Calculated properties

## otherwise hydrogen-covered silicon (110) face, band of the torsion of SiH bonded to Si (mixed with the bend of H bonded to two Si; one mode per cell) at the reacting site after the step SiH2CH3* → SiH* + CH4(g) (at two bonded surface atoms (Si-SiH2CH3 and Si-H)), 1.3 nm² cell
rev-vdW-DF2 results
remark: the product may have lower forms
harmonic frequency: 506 1/cm